DFT results

Ca3Ga8 [Immm]
functional: PBE+D3
mean density of states in a window of roughly ±0.4 eV centred on EF: 0.351 states/eV per atom